Calculated properties

compound; space group; case; method; remark; result
W3Ni2N; P4_132; -; DFT (PBEsol); -; density of states within about 0.4 eV of the Fermi energy 0.573 states/eV per atom
CeRu4Sn6; I-42m; -; SevenNet-0 (machine-learned potential); -; average volume per atom 21.6 A^3/atom
AgPbBr3; Pm; neutral lead vacancy, 35-atom cell, μi = μi(pure element); DFT (PBEsol); doubtful; formation energy E_f 2.97 eV
MnIr3(111) surface; Pm-3m; 8.7 Å thick; DFT-LDA; -; net magnetization 0.54 μ_B/atom
Sc4Sb3Se; Cmmm; antimony-site tin (site 1 of 2), on 1 of 12 sublattice sites; SG4; doubtful: it includes the strain energy of another functional's geometry; substitution energy E_sub 0.79 eV
PdSnSe4; C2/m; neutral tin on the selenium site (next to 1 Pd and 2 Sn), 36-atom cell, μi = μi(pure element); r²SCAN+D3(BJ); -; formation energy E_f 1.09 eV
Mn2GeI6; P-31m; nanosheet, 1-layer; DFT-LDA; not the ground state; net magnetization 1.11 μ_B/atom
Ta16AgAu; C2/m; -; EAM (force field); -; average volume per atom 18.2 A^3/atom
Ti4V9; R-3m; neutral vanadium vacancy (14-fold site), supercell of 52 atoms, under titanium-rich conditions; DFT (PBEsol); -; formation energy E_f 2.38 eV
Fe13Co2Pt; P4/mmm; -; HSE06 hybrid DFT; doubtful: it includes the strain energy of another functional's geometry; formation enthalpy -0.20 eV/atom
RuCoCuAl; F-43m; ruthenium-site nickel, on 1 of 8 sublattice sites; r2SCAN meta-GGA; -; "density of states within about 0.4 eV of the Fermi energy 0.846 states/eV per atom; DOS spin polarization near EF -58.85 %; total spin moment ms of the cell 14.49 μB; maximum site-projected spin moment 1.607 μB"
HfZr2Ti3N6; P2/m; neutral titanium vacancy (site 2 of 2), 24-atom cell, μi = μi(pure element); DFT (PBEsol); -; formation energy E_f 2.76 eV
VFe2PdPt5; Fmm2; -; DFT (PBEsol); doubtful; net magnetization 0.60 μ_B/atom
FeCoPt; P-6m2; -; AM05; doubtful: it includes the strain energy of another functional's geometry; formation enthalpy -0.03 eV/atom
TiMn2O6; P-31m; -; PET-OMat-S (machine-learned potential); not the ground state; average volume per atom 9.9 A^3/atom
IrRhCoCu; P3m1; (11-20) surface, 4.0 Å film; PBEsol+DMFT; -; "largest screened d-shell local moment in the paramagnetic phase 1.397 μB; largest equal-time local magnetic moment of any d shell 1.835 μB; mass enhancement m*/m 2.539"
CaLaPd5P2; P4/mmm; Hf substituting for Ca, 1 in 4; vdW-DF2; doubtful: it includes the strain energy of another functional's geometry; substitution energy E_sub 0.38 eV
CdSnGe2O6(001) surface; C2/c; 5.3 Å thick; HSE06 hybrid DFT; -; calculated bandgap energy 3.40 eV
ZnBi2O6; P-31m; -; DFT (PBEsol); -; formation enthalpy -0.88 eV/atom
ScPt6Al; P4/mmm; platinum-site silver (next to 4 Al and 8 Pt), on 1 of 24 sublattice sites; r²SCAN+SOC; doubtful: it includes the strain energy of another functional's geometry; substitution energy E_sub 0.73 eV
Y2Cu3Zn4Al; P-4m2; neutral Al-on-Y antisite, 40-atom cell, from the pure elements; SOGGA; doubtful: it includes the strain energy of another functional's geometry; formation energy E_f 2.42 eV
WMo2Cr(110) surface; P4mm; 6.5 Å thick; r2SCAN meta-GGA; -; surface formation energy 3.22 J m⁻²
Cd3S2Se; R3; -; PBE0; -; "calculated largest energy gap near the Fermi level 2.578 eV; calculated energy separation between the highest filled and lowest empty states 2.578 eV"
SnSi8C(11-20) surface; R3m; 7.5 Å thick; HISS; doubtful; electron affinity χ 5.18 eV